Computed values

PBEsol predicts that Fe2CoB2(101) surface in P4/mbm (thickness t = 5.0 Å) has an average nearest-neighbor distance ⟨dNN⟩ of 1.950 Å, a z_max − z_min of the slab's atomic positions of 4.361 Å and a minimum nearest-neighbour distance of 1.785 Å. HSEsol+SOC gives the (001) surface of CaLa2Zn in Immm (18.4 Å film) a calculated E_gap of 0.00 eV. When bulk CdSe (phase not stated) is measured, the band gap is 1.74 eV (direct, approximate). r²SCAN gives CdSe(001) surface in P4_2/mnm (thickness t = 8.6 Å) a calculated E_gap of 1.94 eV. r2SCAN+D3(BJ) predicts that a two-dimensional crystal of HfZrSeTe3 in Cm (2L) has a cleaving energy of 0.36 J/m^2. PBEsol gives the Mo_Si defect in wurtzite-stannite Cu2HgSiS4 (1-in-4 replacement) a ΔE_sub of 1.64 eV. PBEsol predicts that the Sn_Hf defect in Ca3Hf2TaN6 in C2/m (1-in-6 replacement) (remark: doubtful: it relaxed to a cell whose proportions differ from the given one's by over 8%) has a density of states N(E) averaged over approximately EF ± 0.4 eV of 0.165 states/eV per atom. r²SCAN predicts that Cu substituting for Ni in Zr2Ni2Ag in P4/mbm (1 in 12) has a ΔE_sub of 0.50 eV. PBEsol gives W4Ni9 in R-3m (remark: without LO-TO splitting) a highest-frequency Γ mode without LO–TO splitting of 436 cm-1. r²SCAN predicts that Ge substituting for Si (next to 4 Pt, 3 Si and 3 Ti) in TiPtSi2 in Pmn21 (1 in 16) has a ΔE_sub of 0.57 eV. r2SCAN+SOC gives the Zr_Nb defect in V3TaNb2C6 in P-1 (1-in-4 replacement) a density of states N(E) averaged over approximately EF ± 0.4 eV of 0.423 states/eV per atom. r²SCAN gives half-Heusler ZrPdGe(110) surface (thickness t = 10.8 Å) an average nearest-neighbor distance ⟨dNN⟩ of 2.595 Å, a z_max − z_min of the slab's atomic positions of 8.614 Å and a minimum nearest-neighbour distance of 2.548 Å. vdW-DF-cx gives the neutral Va_Se defect (site 1 of 2) in Cu2FeSiSe4 in Fmm2 (32-atom simulation cell) a total spin magnetic moment of the cell of 0.007 μ_B and a maximum local spin moment of 3.286 μ_B. PBEsol predicts that Pt3In2Sb(010) surface in Cmcm (thickness t = 10.6 Å) (remark: doubtful) has a density of states N(E) averaged over approximately EF ± 0.2 eV of 0.472 states/eV per atom. r²SCAN gives SrRuSi2(010) surface in P2_1/m (thickness t = 8.1 Å) a density of states N(E) averaged over approximately EF ± 0.2 eV of 0.581 states/eV per atom. MACE-MPA-0 (machine-learned potential) predicts that the neutral Au_Cu defect in AuCu4 in C2/m (Au-rich environment, 30 atoms per supercell) has a formation energy of 0.09 eV. PBEsol gives CaPd3Ge2 in P63/mmc a density of states N(E) averaged over approximately EF ± 0.4 eV of 0.432 states/eV per atom. r²SCAN predicts that the Sn_Al defect (site 2 of 5) in La2AgAl7 in P-4m2 (1-in-28 replacement) has an a-axis lattice constant of 4.393 Å, a c of 11.07 Å, an average distance from the dopant site to its 4 nearest neighbors of 2.747 Å and a change in average atomic volume of 1.046 %. r²SCAN predicts that the neutral Va_Cl defect (next to 1 Cs, 3 K and 2 Rb) in CsRbK2Cl4 in P2/m (32-atom simulation cell) has an average nearest-neighbor outward relaxation at the defect site of 0.042 Å and a maximum host-atom displacement of 0.082 Å. PBEsol predicts that the P_Ge defect (site 4 of 7) in SnGe5 in Pmm2 (1-in-20 replacement) has a ΔE_sub of 0.41 eV. SG4 predicts that Ru substituting for Mo in Ti4MoC4N in R-3m (1 in 4) has a density of states N(E) averaged over approximately EF ± 0.4 eV of 0.310 states/eV per atom. PBEsol+D3 gives the (11-20) surface of SrInAlGe2 in P3m1 (6.5 Å film) (remark: doubtful: it includes the strain energy of another functional's geometry) a surface energy of 0.91 J/m^2. r2SCAN+D3(BJ) predicts that the Bi_Se defect (site 4 of 7) in Ta2Mo2SSe7 in Pm (1-in-14 replacement) has an a-axis lattice constant of 5.824 Å, a cell parameter along the b axis of 3.318 Å, a c of 13.17 Å, an average distance from the dopant site to its 3 nearest neighbors of 2.992 Å and a change in average atomic volume of 1.188 %. HSE06@PBE predicts that the (100) surface of Mg2SSe in Pmmn (3.8 Å film) has a conduction band minimum below the vacuum level of 3.15 eV. PBEsol gives AlB7P6As2 in P3m1 a density of states N(E) averaged over approximately EF ± 0.4 eV of 0.165 states/eV per atom.